DFT results

PET-OMat-S (machine-learned potential) run on In2AlGaN4 (Cm, #8), +1% biaxial strain in the (100) plane finished: energy relative to the unstrained structure = 2.520 meV atom⁻¹, average in-plane stress (tensile positive) = 2.951 GPa
PET-OMat-S (machine-learned potential) run on ZnTe (F-43m, #216), +1% biaxial strain in the (001) plane, other dimensions held finished: energy relative to the unstrained structure = 1.567 meV atom⁻¹, average in-plane stress (tensile positive) = 0.827 GPa
optB88-vdW run on TaMo3S6Se2 (Pm, #6), -1% biaxial strain in the (001) plane (remark: doubtful) finished: average DOS within approximately ±0.4 eV of the Fermi level = 0.258 states/eV per atom
GGA-PBE run on NaMoO2 (R-3m, #166) finished: cell volume per atom = 11 Å3/atom
PW91+SOC run on ordered CdS0.5Se0.5 (R-3m, #166) (remark: doubtful) finished: average DOS within approximately ±0.2 eV of the Fermi level = 0.110 states/eV per atom
PBE0@PBE run on K2Ca2AsBi (P4mm) finished: calculated minimum direct energy gap = 2.148 eV
PET-OMat-S (machine-learned potential) run on Pb2GeSiO8 (P-4m2) finished: cell volume per atom = 26 Å3/atom
GGA-PBEsol run on Ca2NiMoO6 (Fm-3m, #225) finished: volumetric mass density = 4.821 g/cm^3, mean nearest-neighbour distance = 2.066 Å, lattice parameter a = 7.696 Å, average nearest-neighbor distance at the 12-coordinate Ca site = 2.721 Å